First-principles data

compound & case & theory & remark & bond length Cl-Mo [Å] & height above the adsorbate-free surface's top heavy atom [Å] \\
\hline
hydroxylated monoclinic ZrO2(-111), with 4.5 bridging OH per nm² & Cl atom (bonded to Mo; one of 2 alike) of intact adsorbed MoOCl4, coverage 0.75 per nm² & r2SCAN+rVV10 & a bond of the surface opens & 2.44 & 2.8 \\